| crystal | space group | case | method | result |
|---|---|---|---|---|
| Cs3Mn2ZnF9 | P63/mmc | - | r²SCAN | net magnetic moment μ 0.0 μB/atom |
| Al3TeSeS | - | sheet | revPBE | conduction band minimum below the vacuum level 3.7 eV |